## (100) MnCdS2 surface (space group Pmn2_1), t_film = 8.2 Å
GGA-PBE results
largest local magnetic moment (spin contribution): 4.069 μB

## (001) pseudobrookite ferric titanate surface, t_film = 5.1 Å
GGA-PBE results
remark: not the ground state
largest local magnetic moment (spin contribution): 2.669 μB